CaV4O8 [Cm] | r2SCAN+U | electron effective mass for density of states calculations: 4.2 mₑ | effective density of states for electrons at T = 300 K: 2.1e+20 cm⁻³ | energy of the next same-spin conduction band above the lowest conduction band: 0.11 eV | effective hole mass: 11 mₑ | valence-band density-of-states effective mass: 11 mₑ | hole effective density of states (Nv) at 300 K: 8.6e+20 cm⁻³
K2CdSiO4 [Pca21] | r²SCAN | electron effective mass for density of states calculations: 0.48 mₑ | effective density of states for electrons at T = 300 K: 8.3e+18 cm⁻³ | energy offset of the second conduction band from the first: 0.53 eV | effective hole mass: 16 mₑ | valence-band density-of-states effective mass: 12 mₑ | hole effective density of states (Nv) at 300 K: 1.1e+21 cm⁻³
C10H5FN2 [P-1] | r2SCAN+rVV10 | n(C 2p) per atom summed over filled states: 2.7 | centroid of the occupied C 2p PDOS (E_VBM = 0): -4.90 eV | n(H 1s) per atom summed over filled states: 0.7 | centroid of the occupied H 1s PDOS (E_VBM = 0): -5.76 eV | n(N 2p) per atom summed over filled states: 3.5 | centroid of the occupied N 2p PDOS (E_VBM = 0): -3.14 eV
LaAsS3 [Pna21] | r²SCAN | mean atoms-in-molecules (AIM) charge on La: 1.98 e | mean atoms-in-molecules (AIM) charge on As: 0.89 e | mean atoms-in-molecules (AIM) charge on S: -0.96 e
YPt4Cu [F-43m] | r²SCAN | electronic density of states at the Fermi level N(EF): 0.68 per eV per atom
Fe6RhIr [P4/mmm] | r²SCAN | μ_0M_s: 2.21 T | P(EF): -26 %
CsCl-type ThBi | r2SCAN+rVV10 | average atomic basin volume of thorium from Bader analysis: 26.7 Å³ | average atomic basin volume of bismuth from Bader analysis: 34.1 Å³
half-Heusler TaFeSb | r2SCAN with spin–orbit coupling | spin splitting of the valence band: 7 meV | valence-band spin-splitting strength αv: 0.14 eV Å | energy separation of the spin-split conduction bands: 0.00 meV